First-principles data

formula  symmetry  system  theory  remark  result  measured
ordered TiGe0.25Si1.75  C2, #5  Al at the Si position (AlSi) (site 4 of 5), 14.3% Al doping  DFT (r2SCAN)  -  electronic density of states near the Fermi level (within about 0.4 eV) 0.407 states/eV per atom  -
Al2As3Ga(11-20)  P3m1, #156  thickness t = 6.0 Å  SCAN  doubtful: it includes the strain energy of another functional's geometry  γ_surf 0.88 J m-2  -
Co2Fe2MnNi7  P2/m, #10  -  MACE-MPA-0 (machine-learned potential)  -  G_VRH 99.01 GPa; Young's modulus (Voigt–Reuss–Hill average) 253.7 GPa; maximum zone-centre phonon frequency ω_max of the modelled cell 265.9 cm-1; energy relative to the composition-weighted average of Mn3Co2Ni7 and Fe3Co2Ni7 in their P2/m forms 4.284 meV per atom; Poisson's ratio (Voigt–Reuss–Hill average) 0.281; isotropic aggregate V_P 6.170 km s⁻¹  -
MoReS2Te2  Imm2  As substituting for S (next to 2 Mo and 1 Re), 1 in 8  PET-MAD-S 1.6 (machine-learned potential)  -  substitution energy E_sub 1.41 eV  -
N8Si3Zr3  R3, #146  neutral N-site vacancy (VN) (next to 3 Si), periodic cell with 28 atoms  mBJ  -  theoretical widest band gap in the vicinity of the Fermi level 1.593 eV; theoretical electronic gap between occupied and empty levels 0.000 eV  -
α-SnO  P4/nmm  sheet, 2 layers  DFT (LDA)  -  conduction band minimum below the vacuum level 3.72 eV  SnO (P4/nmm): electron affinity 3.8 eV (printed film about 4 nm thick, UPS)
GeHfSi3Ti(100)  C2, #5  thickness t = 6.5 Å  DFT (r2SCAN)  -  electronic density of states near the Fermi level (within about 0.2 eV) 0.516 states/eV per atom  -
ordered In0.25Ga0.75Te  P3m1, #156  neutral Te on the In site (TeIn), periodic cell with 32 atoms  PBE+D3(BJ)  -  average outward relaxation of the first-neighbor shell around the defect 0.242 Å; greatest distance moved by any host atom 1.167 Å  -